DFT results

With HSE06, we obtain for Al on Si's site next to interstitial Fe in diamond cubic Si (Fd-3m) (charge +1, spin 2, about Cs symmetry, nucleus: Si with 4 Si at 2.36 to 2.41 Å and 1 Fe at 2.73 Å, 2.73 Å from the atom with the most spin) a net spin on the atom (in its Voronoi cell) of 0.033 electrons, a net s spin on the atom (in its PAW sphere) of 0.003 electrons, a net p spin on the atom (in its PAW sphere) of 0.015 electrons and a net d spin on the atom (in its PAW sphere) of 0.001 electrons.

Calculations on a freestanding anatase (I41/amd) TiO₂ (100) slab with 8 cation layers (2×1 lateral supercell (A = 72 Å²), top and bottom surfaces each carrying 2 NH₃) with LDA on r2SCAN+rVV10 geometries (remark: not checked against measurements; these methods wrongly put other TiO2 phases below rutile) yield an energy relative to the bulk rutile (P42/mnm) phase and free NH3 at 0 K of 91.9 meV per cation and an energy of the crystal that it was cut from relative to the bulk rutile (P42/mnm) phase of -35.8 meV per cation.